Simulation summary

Compound	Space group	System	Theory	Compression modulus [GPa]	lab value
Tl2BiAsSnS6	P3	-	MACE-MPA-0 (machine-learned potential)	24	-
Al1 N4 Y3	R3̄m	-	LDA	192	-
rock-salt indium monoselenide	Fm3̄m	-	PBE+D3(BJ)	57	bulk modulus 51.2 GPa (rock-salt, high-pressure phase, extrapolated to zero pressure, powder XRD)
θ-Ga₂Cu	-	in the Al₂Cu lattice	PBEsol	89	-
ordered InAs₀.₆Sb₀.₄	Imm2	-	SevenNet-0 (machine-learned potential)	39	-
Ag2 I3 K1	Cmcm	-	SevenNet-0 (machine-learned potential)	9	-
Pb1 S2 Zn1	P6₃mc	-	rVV10	46	-
Cd2 Hg1 S1 Te2	P3m1	-	PET-OMat-S (machine-learned potential)	38	-
ordered Sn₀.₄Si₀.₁Ge₀.₅	Imm2	-	MACE-MPA-0 (machine-learned potential)	53	-
Ba2ZrGeO6	Amm2	-	MACE-MPA-0 (machine-learned potential)	107	-
Ge1 Li2 O6 W1	P4/m	-	PET-MAD-S 1.6 (machine-learned potential)	167	-
ordered CdSe₀.₅Te₀.₅	R3m	-	Stillinger-Weber (force field)	47	-
CuMgS2	P-4m2	-	LDA	75	-
La3Ru4Fe4B6	Fmm2	-	PET-OMat-S (machine-learned potential)	173	-
Mg1 O4 Si2	Imma	-	MACE-MPA-0 (machine-learned potential)	98	-
Cu1 O2 Sn1	P4mm	-	PBE+D3(BJ)	38	-